## the reaction CH2NH2* → CH2* + NH2* on Ru(10-15)
r2SCAN+rVV10//rev-vdW-DF2 results
remark: not checked against measurements
reaction energy for separately adsorbed reactants and products: -0.73 eV

## otherwise H-covered 4H-SiC(000-1) with bilayer steps, reaction H(g) + F* → HF(g) (abstraction by a radical) at a surface Si atom at a step's edge, a neighbouring Si bears H, 2.62 nm² cell
HSE06-D3(BJ)//r2SCAN+rVV10 results
remark: not checked against measurements
reaction energy from separated reactants to separated products: 0.69 eV

## the reaction WO((CH3)3CN)* → W((CH3)3CN)* + O* on W(110)
rev-vdW-DF2 results
remark: this method puts whole depositions too far uphill; a bond is so stretched that an adsorbate may be little more than its pieces; a ligand is bound by another atom than usual
reaction energy for separately adsorbed reactants and products: -0.34 eV

## CH3CCCCH3(ads) → CH3CCCCH2(ads) + H(ads) on CoSi2(110) with mixed Co/Si termination
optB88-vdW//rev-vdW-DF2 results
remark: not checked against measurements
reaction energy for separately adsorbed reactants and products: 0.07 eV

## reaction Cu(iPr-amd)* → Cu(CH3CH(CH3)NC(CH3)NC(CH3)CH3)* + H* on Cu(111), iPr-amd: N,N'-diisopropylacetamidinate
r2SCAN+rVV10//rev-vdW-DF2 results
remark: this method puts whole depositions too far uphill
reaction energy for separately adsorbed reactants and products: -0.04 eV

## the reaction cyclo[CH(O)CH2CHCHCHCH]* + O* → cyclo[CH(O)CHCHCHCHCH]* + OH* on Rh(111)
rev-vdW-DF2 results
remark: not checked against measurements
reaction energy for separately adsorbed reactants and products: -0.23 eV

## SiHCl3(a) → SiCl3(a) + H(a) on the Mo(111) facet
RPBE//rev-vdW-DF2 results
remark: not checked against measurements
reaction energy for separately adsorbed reactants and products: -2.29 eV

## the reaction CO2* → CO* + O* on Al-terminated Al3Ti(110)
rev-vdW-DF2 results
remark: not checked against measurements
reaction energy for separately adsorbed reactants and products: -1.52 eV